First-principles data

We ran GGA-PBEsol on TlSiP in R3m, No. 160 and found that its elastic constant C44 is 29.48 GPa, its Poisson's ratio (Hill average) is 0.271, its longitudinal speed of sound in a polycrystal is 4.274 km/s, its transverse speed of sound in a polycrystal is 2.396 km/s and its elastic Debye temperature is 273.9 K. We ran GGA-PBEsol on Ca$_{2}$CuGa in Fm-3m, No. 225 and found that its elastic constant C44 is 36.30 GPa, its Drude plasma energy (mean over directions) is 5.375 eV, its resistivity times mean free path, ρλ (mean over directions) is 11.02 10⁻¹⁶ Ω m², its Poisson's ratio (Hill average) is 0.273, its longitudinal speed of sound in a polycrystal is 4.346 km/s and its transverse speed of sound in a polycrystal is 2.430 km/s. When Ba$_{3}$Mg$_{3}$AsN$_{2}$H$_{3}$ in R3, No. 146 is calculated with MACE-MPA-0 (machine-learned potential), the elastic constant C44 is 31.08 GPa, the Poisson's ratio (Hill average) is 0.279, the longitudinal speed of sound in a polycrystal is 4.151 km/s, the transverse speed of sound in a polycrystal is 2.298 km/s and the elastic Debye temperature is 284.3 K. When FeIr$_{4}$ in R-3m, No. 166 is calculated with SevenNet-l3i5 (machine-learned potential), the elastic constant C44 is 77.62 GPa, the Poisson's ratio (Hill average) is 0.332, the longitudinal speed of sound in a polycrystal is 4.523 km/s, the transverse speed of sound in a polycrystal is 2.270 km/s and the elastic Debye temperature is 315.8 K. We ran MACE-MPA-0 (machine-learned potential) on MgNbGa$_{2}$ in P4/mmm, No. 123 and found that its elastic constant C44 is 62.80 GPa, its Poisson's ratio (Hill average) is 0.288, its longitudinal speed of sound in a polycrystal is 5.067 km/s, its transverse speed of sound in a polycrystal is 2.766 km/s and its elastic Debye temperature is 359.2 K. When In$_{2}$PAs in I-42d, No. 122 is calculated with PET-OMAD-S (machine-learned potential), the elastic constant C44 is 38.97 GPa, the Poisson's ratio (Hill average) is 0.292, the Vickers hardness (empirical estimate) is 4.325 GPa, the longitudinal speed of sound in a polycrystal is 4.331 km/s, the transverse speed of sound in a polycrystal is 2.346 km/s and the elastic Debye temperature is 260.6 K. When YRu2GeSi in I4mm is calculated with GGA-PBEsol, the elastic constant C44 is 67.27 GPa, the Poisson's ratio (Hill average) is 0.298, the longitudinal speed of sound in a polycrystal is 5.697 km/s, the transverse speed of sound in a polycrystal is 3.056 km/s and the elastic Debye temperature is 397.0 K. We ran PET-OMat-S (machine-learned potential) on CaGa3Al4 in P4/mmm and found that its elastic constant C44 is 27.85 GPa, its Poisson's ratio (Hill average) is 0.364, its longitudinal speed of sound in a polycrystal is 4.731 km/s, its transverse speed of sound in a polycrystal is 2.190 km/s and its elastic Debye temperature is 269.7 K. When Al$_{2}$AsSb in P-4m2, No. 115 is calculated with PET-MAD-S 1.6 (machine-learned potential), the elastic constant C44 is 43.85 GPa, the Poisson's ratio (Hill average) is 0.259, the Vickers hardness (empirical estimate) is 5.018 GPa, the longitudinal speed of sound in a polycrystal is 5.065 km/s, the transverse speed of sound in a polycrystal is 2.889 km/s and the elastic Debye temperature is 322.1 K. When Mg2Hg5S7 in R3m is calculated with GGA-PBEsol, the elastic constant C44 is 13.96 GPa, the Poisson's ratio (Hill average) is 0.375, the longitudinal speed of sound in a polycrystal is 3.611 km/s, the transverse speed of sound in a polycrystal is 1.615 km/s and the elastic Debye temperature is 186.6 K. When SrCdCu$_{2}$As$_{2}$ in P-3m1, No. 164 is calculated with PET-OMat-S (machine-learned potential), the elastic constant C44 is 14.76 GPa, the Poisson's ratio (Hill average) is 0.349, the longitudinal speed of sound in a polycrystal is 3.809 km/s, the transverse speed of sound in a polycrystal is 1.836 km/s and the elastic Debye temperature is 226.0 K. We ran PET-OMat-S (machine-learned potential) on LuNbSi in P4/nmm, No. 129 and found that its elastic constant C44 is 59.50 GPa and its Poisson's ratio (Hill average) is 0.379. We ran GGA-PBEsol on Hg5S3Te2 in I-4m2 and found that its elastic constant C44 is 19.49 GPa, its Poisson's ratio (Hill average) is 0.374, its longitudinal speed of sound in a polycrystal is 3.002 km/s, its transverse speed of sound in a polycrystal is 1.345 km/s and its elastic Debye temperature is 147.4 K. When Li$_{6}$InSn in P-6m2, No. 187 is calculated with MACE-MPA-0 (machine-learned potential), the elastic constant C44 is 12.04 GPa, the Poisson's ratio (Hill average) is 0.284, the longitudinal speed of sound in a polycrystal is 3.622 km/s, the transverse speed of sound in a polycrystal is 1.988 km/s and the elastic Debye temperature is 247.1 K. We ran PET-OMat-S (machine-learned potential) on Y$_{3}$PtZn$_{3}$Si$_{2}$ in P-62m, No. 189 and found that its elastic constant C44 is 69.64 GPa, its Poisson's ratio (Hill average) is 0.249, its longitudinal speed of sound in a polycrystal is 4.855 km/s, its transverse speed of sound in a polycrystal is 2.807 km/s and its elastic Debye temperature is 345.1 K. When Hf$_{3}$Te$_{2}$Se in R32, No. 155 is calculated with PET-OMat-S (machine-learned potential), the elastic constant C44 is 111.4 GPa, the Poisson's ratio (Hill average) is 0.246, the longitudinal speed of sound in a polycrystal is 4.441 km/s, the transverse speed of sound in a polycrystal is 2.578 km/s and the elastic Debye temperature is 302.6 K. We ran SevenNet-l3i5 (machine-learned potential) on AgScSnO$_{4}$ in I-4, No. 82 and found that its elastic constant C44 is 17.02 GPa, its Poisson's ratio (Hill average) is 0.387, its longitudinal speed of sound in a polycrystal is 3.735 km/s, its transverse speed of sound in a polycrystal is 1.602 km/s and its elastic Debye temperature is 203.2 K. When Nb$_{4}$RuAlC$_{2}$ in P-6m2, No. 187 is calculated with PET-OMat-S (machine-learned potential), the elastic constant C44 is 81.99 GPa, the Poisson's ratio (Hill average) is 0.290, the longitudinal speed of sound in a polycrystal is 6.548 km/s, the transverse speed of sound in a polycrystal is 3.561 km/s and the elastic Debye temperature is 485.5 K. When CdHg$_{2}$S$_{3}$ in I-4m2, No. 119 is calculated with GGA-PBEsol, the elastic constant C44 is 24.80 GPa, the Poisson's ratio (Hill average) is 0.377, the longitudinal speed of sound in a polycrystal is 3.512 km/s, the transverse speed of sound in a polycrystal is 1.563 km/s and the elastic Debye temperature is 178.9 K. We ran PET-OMAD-S (machine-learned potential) on Ti$_{2}$VMoN$_{4}$ in P-6m2, No. 187 and found that its elastic constant C44 is 182.9 GPa, its Poisson's ratio (Hill average) is 0.232, its longitudinal speed of sound in a polycrystal is 9.088 km/s, its transverse speed of sound in a polycrystal is 5.371 km/s and its elastic Debye temperature is 843.1 K. We ran GGA-PBEsol on InPbSb in P6$_{3}$mc, No. 186 and found that its elastic constant C44 is 29.22 GPa, its Poisson's ratio (Hill average) is 0.291, its longitudinal speed of sound in a polycrystal is 2.722 km/s, its transverse speed of sound in a polycrystal is 1.478 km/s and its elastic Debye temperature is 157.2 K. We ran PET-OMat-S (machine-learned potential) on CaCuRuGe$_{2}$ in I-4m2, No. 119 and found that its elastic constant C44 is 48.72 GPa, its Poisson's ratio (Hill average) is 0.315, its longitudinal speed of sound in a polycrystal is 4.679 km/s, its transverse speed of sound in a polycrystal is 2.434 km/s and its elastic Debye temperature is 309.7 K. We ran PET-MAD-S 1.6 (machine-learned potential) on MgCuAl in I4mm, No. 107 and found that its elastic constant C44 is 52.30 GPa, its Poisson's ratio (Hill average) is 0.306, its longitudinal speed of sound in a polycrystal is 5.368 km/s, its transverse speed of sound in a polycrystal is 2.838 km/s and its elastic Debye temperature is 377.9 K. When MgNdCo2P2 in P-3m1 is calculated with SevenNet-l3i5 (machine-learned potential), the elastic constant C44 is 63.22 GPa, the Poisson's ratio (Hill average) is 0.304, the longitudinal speed of sound in a polycrystal is 5.479 km/s, the transverse speed of sound in a polycrystal is 2.909 km/s and the elastic Debye temperature is 390.1 K.